compound	space group	case	functional	remark	result
TaVO4	No. 65	in the unit cell of TaNbO4	r2SCAN+rVV10	-	density of states within about 0.2 eV of the Fermi level 0.279 states/eV per atom; spin polarisation near the Fermi level 90.37 %; largest spin moment on one atom 1.815 μB
BaPd2Sb2	No. 123	in the unit cell of BaPd2As2	r²SCAN	without LO-TO splitting	highest zone-center phonon 224 cm-1
BaPbNb2O6	P4/mmm	-	PBE	-	density of states within about 0.2 eV of the Fermi level 0.298 states/eV per atom
VWGe4	Pmc21	-	PBE	-	density of states within about 0.4 eV of the Fermi level 0.416 states/eV per atom
Ru2Si	P-62m	at 5 GPa	LDA	-	density of states within about 0.2 eV of the Fermi level 0.727 states/eV per atom
ZnAl2P2I2	No. 160	2 GPa	r2SCAN+rVV10	-	density of states within about 0.4 eV of the Fermi level 0.330 states/eV per atom
ordered Mn3Si0.5Sn0.5C	No. 123	-	SevenNet-0 (machine-learned potential)	-	formation energy -0.2 eV/atom
Ta2Nb3CN4	No. 38	-	PET-OMat-S (machine-learned potential)	-	bulk modulus 314 GPa
chromium germanium tritelluride	-	two-dimensional structure, biaxially strained in plane by -1.2%	PBEsol	-	mean distance to the nearest neighbour 2.574 Å; height between the outermost atoms 3.448 Å; shortest distance from Te to its first shell of neighbours 2.588 Å; longest distance from Te to its first shell of neighbours 2.719 Å
IrRu3	No. 221	-	PW91	-	density of states within about 0.2 eV of the Fermi level 0.917 states/eV per atom; mean Fermi velocity 6.705 10⁵ m/s
ordered W0.5Mo0.5O2	No. 8	-	PET-OMat-S+D3(BJ) (machine-learned potential)	without LO-TO splitting	highest zone-center phonon 663 cm-1
ordered Ba0.5Sr0.5RuO3	No. 225	-	LDA	doubtful: it includes the strain energy of another functional's geometry	formation energy -2.2 eV/atom